* Ga7P4As3 (R3), neutral Ga vacancy (site 3 of 3), 42-atom cell, from the pure elements: DFT-PBEsol (remark: doubtful) E_f 4.07 eV
* (11-20)-oriented ordered Mg0.5Zn0.5O surface (R-3m), 7.5 Å film: PW91 valence band maximum below the vacuum level 4.38 eV
* (110)-oriented B1 InN surface, 11.5 Å film: DFT (r2SCAN) E_surf 1.83 J/m^2
* Ti2Pt2SiGe (P-4m2), Co substituting for Pt, 1 in 8: r2SCAN+rVV10 (remark: doubtful: it includes the strain energy of another functional's geometry) energy of substitution 1.46 eV